Simulation summary

When HNEt2 adsorbed on bare Rh(111) (associative (non-dissociative) adsorption at 1.01 nm⁻²) is calculated with vdW-DF2, the shortest bond from adsorbate N to surface Rh is 2.29 Å.